Q: What does PBE0-D3(BJ) give for the gas-phase reaction [In(OiPr)3]2 → 2 In(OiPr)3 (remark: not checked against measurements)?
A: The dissociation enthalpy at 298 K is 219.1 kJ/mol and the reaction entropy at 298 K and 1 bar is 194 J/(mol K).

Task: estimate the rev-vdW-DF2 with spin-orbit coupling result for double-layer WSi$_2$N$_4$ with no interlayer rotation and AbBcBbA BcCaCcB stacking order (registry given bottom first, anions in caps) (remark: not checked against measurements).
Answer: valence band maximum relative to the vacuum above (at Γ) -5.222 eV, share of the valence band maximum on layer 1 from the bottom 92 %, share of the valence band maximum on layer 2 from the bottom 8 %, conduction band minimum relative to the vacuum above (at K) -3.319 eV, share of the conduction band minimum on layer 1 from the bottom 0.00 % and share of the conduction band minimum on layer 2 from the bottom 100 %

Q: What does DD-r²SCAN give for the point defect Co$_{Hf}$ in HfZrO$_4$ in No. 7 (ordered alloy, lowest-energy configuration for each charge state) (remark: not checked against measurements)?
A: The relaxation volume (charge -1, Fermi level at the valence band top) is -1.0 Å³ and the relaxation volume (charge -1, Fermi level at the conduction band bottom) is -3.1 Å³.

Q: What does r²SCAN+rVV10 give for planar-constrained hexagonal h-AlN with 33.3% of the cations replaced by Gd (epitaxially strained to the (0001) plane of the wurtzite phase at +2% biaxial strain, single Al$_{32}$Gd$_{16}$N$_{48}$ SQS) (remark: not checked against measurements)?
A: The lattice constant a is 3.417 Å and the lattice constant c is 4.893 Å.

Q: What does B2GP-PLYP-D3(BJ)//ωB97X-D3(BJ) give for the loss of O⁻ from MnO$_2$F on gas-phase electron attachment to leave neutral MnOF (remark: not checked against measurements; a ground state's spin is unsure; spin-contaminated)?
A: The thermochemical threshold energy at 0 K is 2.61 eV.

Q: What does RPBE on rescaled rev-vdW-DF2 geometries give for a single Ga_Ru defect on a site 3.9 Å under the stepped (10-15) surface of Ru (remark: the same calculation in rev-vdW-DF2 missed its lab check on pure metals)?
A: The substitution energy (Ga taken from gaseous GaH3 minus 3/2 H2, Ru returned to solid Ru) is -1.27 eV.

Q: What does r²SCAN-D4//ωB97X-D3(BJ) give for dissociative electron ionisation of an isolated SH molecule (products: S, H⁺, 2 e⁻) (remark: not checked against measurements)?
A: The thermochemical threshold energy at 0 K is 17.28 eV.

Task: estimate the r2SCAN result for N_O in amorphous In-Ga-Zn-O (In:Ga:Zn = 10:1:1) (charge 0, with N bonded to In at 2.13 Å, In at 2.15 Å, In at 2.29 Å, In at 2.65 Å) (remark: a learned potential made the glass).
Answer: Bader charge of that N -1.10 e

Task: estimate the r²SCAN+rVV10 result for wurtzite ZnO with Ga on 4.17% of the cation sites and compensating vacancies on 2.08% of the cation sites (stress-free, one quasi-random Zn45Ga2O48 cell) (remark: not checked against measurements).
Answer: static permittivity perpendicular to c (at fixed strain) 8.74 and static permittivity along c (at fixed strain) 10.14

Task: estimate the PBE0-D3(BJ) on r²SCAN+rVV10 geometries result for the reaction Al-O + H2 → Al-H + H-O of one molecule with one Al-O bond in glassy Al$_2$O$_3$ (for one 1.72 Å Al–O bond chosen for its low-energy transition state, attacked Al coordinated by 4 O, leaving O by 3 Al, Al–O–Al angles 127° and 148° to that bond) (remark: the same calculation in r2SCAN+rVV10 missed its lab check on reaction energies; a learned potential made the glass; other bonds change too; the search is unsure in glasses with a metal; the attacked bond doesn't fully break; includes a lasting rearrangement of the glass).
Answer: reaction energy (from the free gas and the empty glass, negative if favourable) 0.54 eV

Task: estimate the B2GP-PLYP-D3(BJ)//ωB97X-D3(BJ) result for the removal of one chlorine atom from an isolated WFCl$_3$ molecule to leave WFCl$_2$ (remark: not checked against measurements).
Answer: bond dissociation energy at 0 K 3.85 eV

Task: estimate the DD-PBE0 on HSE06 geometries result for N on O's site next to a vacancy of O in monoclinic ZrO2 in P21/c (charge 0, spin 1/2, on the O site with 4 Zr at a mean 2.21 Å and the O site with 3 Zr at a mean 2.09 Å, about C1 symmetry, nucleus: Zr with 6 O at 2.08 to 2.28 Å and 1 N at 2.21 Å, 6.23 Å from the atom with the most spin) (remark: not checked against measurements).
Answer: quadrupole coupling eQVzz/h of ⁹¹Zr -28.9 MHz

Task: estimate the r²SCAN + a Boltzmann size-effect model result for Ni5Ga3 in Cmmm ((001) top surface, current along [110], single crystal with fully diffuse surfaces, with the a axis shorter than b) (remark: not checked against measurements; its bulk resistivity comes from a calculation that missed its lab check).
Answer: square-wire resistivity at 295 K (5 nm wide) 39.0 μΩ cm, square-wire resistivity at 295 K (10 nm wide) 26.4 μΩ cm and square-wire resistivity at 295 K (20 nm wide) 20.1 μΩ cm

Task: estimate the r²SCAN-D4//ωB97X-D3(BJ) result for gaseous Ga(NHMe) (name: (methylamido)gallium) (remark: not checked against measurements).
Answer: adiabatic ionization energy 7.77 eV

Task: estimate the r²SCAN+rVV10 result for the reaction O-H* + Ge2H6 → O-GeH2(GeH3)* + H2 on amorphous SiO$_2$ with 4.1 OH/nm² (1.45 nm² surface unit cell) (remark: this method missed its lab check on barriers; one patch of a glass that a learned potential made; the slab has a lower form).
Answer: activation barrier (from the adsorbed state) 1.74 eV and transition-state energy (relative to the separated reactants) 1.21 eV

Q: What does LAK on r²SCAN geometries give for a Ga atom (bonded to 5 O at 1.84 to 2.14 Å) in amorphous oxide of In and Ga in the atomic ratio 1:1 (quenched sample no. 4, free of defects) (remark: such values missed their lab check; a learned potential made the glass)?
A: The quadrupole coupling C_Q of ⁷¹Ga is -13.1 MHz.

Q: What does r²SCAN+rVV10 on rescaled rev-vdW-DF2 geometries give for the CoSi(100) slab with one Pt atom substituted at the Si site 3.0 Å below its Co/Si-terminated surface (remark: the same calculation in rev-vdW-DF2 missed its lab check on pure metals; the slab may have a lower magnetic state)?
A: The segregation energy (from the like site 4.4 Å deep, negative if this site is favored) is -0.08 eV.

Task: estimate the PBE0-D3(BJ)//ωB97X-D3(BJ) result for the gas-phase dissociative electron attachment e⁻ + MePO3H2 → CH2P(O)(OH)2 + H⁻ (parent molecule: methylphosphonic acid) (remark: not checked against measurements).
Answer: thermochemical threshold energy at 0 K 3.70 eV

Task: estimate the DD-PBE0 result for O-site vacancy in a low-density amorphous InGaZnO$_4$ model (5.53 g/cm³) (sample #8, 168 atoms) (remark: a learned potential made the glass; not checked against measurements).
Answer: long-range migration barrier from the deepest site (charge +2) 1.25 eV

Q: What does r2SCAN give for HfO$_2$ with the tetragonal P42/nmc structure (lattice-matched to the polar phase's (011) plane under -3% biaxial strain, in its own preferred orientation by energy) (remark: not checked against measurements; the tetragonal cell is distorted, and is tetragonal only on average)?
A: The shortest edge of the pseudocubic cell is 5.089 Å, the middle edge of the pseudocubic cell is 5.129 Å and the longest edge of the pseudocubic cell is 5.384 Å.

Q: What does CCSD(T)//ωB97X-D3(BJ) give for the gas-phase dissociative ionization e⁻ + SiMe2(NHMe) → SiMe2⁺ + NHMe + 2 e⁻ (remark: not checked against measurements)?
A: The thermochemical threshold energy at 0 K is 10.99 eV.

Q: What does HSE06 on r²SCAN geometries give for an O atom (bonded to 4 In; 2.79 Å from the defect) at interstitial H (charge -1; as H on metal; nearest metals Zn at 1.7 Å, In at 1.9 Å, Zn at 2.3 Å, In at 2.7 Å and In at 3.3 Å) in amorphous oxide with a metal composition of In:Ga:Zn = 3:1:1 (remark: such values missed their lab check; a learned potential made the glass; usually not the lowest form at this charge; includes a lasting rearrangement of the glass)?
A: The quadrupole coupling C_Q of ¹⁷O is 1.34 MHz.

Q: What does PBE0-D3(BJ)//ωB97X-D3(BJ) give for the gas-phase dissociative ionization e⁻ + GaMe(OSiMe3) → Ga(OSiMe3)⁺ + CH3 + 2 e⁻ (remark: not checked against measurements)?
A: The thermochemical threshold energy at 0 K is 9.51 eV.

Q: What does rev-vdW-DF2 give for the BH$_2$F/Rh(111) adsorption system (remark: some starts fell apart, so it may be short-lived)?
A: The zero-point energy change on adsorption is 0.02 eV, the net Bader charge on the adsorbate is -0.02 e, the work function change on adsorption (one adsorbate per 1.01 nm²) is -0.27 eV and the highest harmonic wavenumber of the adsorbate is 2613 cm-1.

Task: estimate the DD-r²SCAN result for the point defect Sn$_{Ga}$ in GaN (most stable configuration of each charge state) (remark: not checked against measurements).
Answer: lowest principal value of the elastic dipole (positive if it expands the crystal) (charge +1, Fermi level at the valence band top) 6.4 eV, middle principal value of the elastic dipole (positive if it expands the crystal) (charge +1, Fermi level at the valence band top) 9.8 eV and highest principal value of the elastic dipole (positive if it expands the crystal) (charge +1, Fermi level at the valence band top) 9.8 eV

Task: estimate the r²SCAN+rVV10 result for the reaction BuCCH → C6H9* + H* (by C-H scission, with the H going to the surface's N; BuCCH = 1-hexyne) on clean TiN(100) surface (1.16 nm² surface unit cell).
Answer: H-N distance at the transition state (a bond that the reaction forms) 1.29 Å, C-H distance at the transition state (a bond that the reaction breaks) 1.42 Å and lower bound on the transition state's imaginary frequency 1236 cm-1

Task: estimate the LAK on r²SCAN geometries result for a Ga atom (bonded to 5 O at 1.86 to 2.03 Å) in amorphous In-Ga oxide (In:Ga = 1:2) (defect-free, quenched sample 2) (remark: such values missed their lab check; a learned potential made the glass).
Answer: quadrupole coupling C_Q of ⁷¹Ga -8.0 MHz

Q: What does r2SCAN give for vacancy-mediated W diffusion on the Al sublattice in Al (path: the lowest for long-range travel) (remark: the same calculation in PBEsol missed its lab check)?
A: The migration volume (positive if pressure raises the barrier) is 1.6 Å³, the slope of the migration barrier with tensile biaxial strain in the (111) plane (minimum over orientations) is -47 meV/%, the slope of the migration barrier with tensile biaxial strain in the (111) plane (maximum over orientations) is 24 meV/%, the slope of the migration barrier with tensile strain under uniaxial stress along [100] (minimum over orientations) is -87 meV/% and the slope of the migration barrier with tensile strain under uniaxial stress along [100] (maximum over orientations) is 39 meV/%.

Q: What does a collision-limit estimate on CCSD(T)//PBE0-D3(BJ) give for the gas-phase reaction [BH2(NEtMe)]2 → 2 BH2(NEtMe) (remark: not checked against measurements)?
A: The log10 of an upper bound on the high-pressure rate constant in s⁻¹ (200 °C) is 11.9.

Task: estimate the LAK on r²SCAN geometries result for a Zn atom (bonded to 4 O; 2.95 Å from the defect) at an O vacancy holding one H (charge +1; as H on metal; the missing O was bonded to 1 In, 1 Ga and 1 Zn; nearest metals In at 1.8 Å, Zn at 2.5 Å, Ga at 2.6 Å, In at 3.2 Å and Zn at 3.4 Å) in amorphous oxide with a metal composition of In:Ga:Zn = 1:1:4 (remark: such values missed their lab check; a learned potential made the glass).
Answer: quadrupole coupling C_Q of ⁶⁷Zn 26.6 MHz

Q: What does r²SCAN+rVV10 give for a C atom (in C6H6N; bonded to H and 2 C, and to W of the surface; C-C 1.43 to 1.46 Å, C-surface W 2.49 Å) of the adsorbed product of the step aniline → NHPh* + H* (aniline dissociates at a bond to H) on pristine W(110) (at a coverage of 0.88/nm²) (remark: the product may have lower forms)?
A: The bond length C-H is 1.09 Å and the height above the adsorbate-free surface's top heavy atom is 2.1 Å.

Task: estimate the rev-vdW-DF2//r²SCAN+rVV10 result for the ligand transfer F* + AlCl(CH3)2 → CH3* + AlFCl(CH3), which hands CH3 to a top Sc atom (originally bonded to 5 F) on (100) ScF$_3$ at the fivefold site (surface unit cell of 1.62 nm²) (remark: r2SCAN+rVV10 missed its lab check on barriers; a higher saddle may lie on the way; a lower path may exist; the barrier may be largely the molecule's release from another site; the product has a lower form).
Answer: overall barrier (largest rise from any state to a later one, desorption included) 3.20 eV